Calculated properties

| Crystal | Symmetry | Method | Result |
|---|---|---|---|
| Cs$_{2}$Ir$_{2}$Cu$_{4}$P$_{5}$ | I4/mmm | DFT-PBEsol | magnetic moment 0.00 μB per atom |
| SrCaBN$_{2}$F | R3m | DFT-r2SCAN | volume 16.3 Å^3/atom |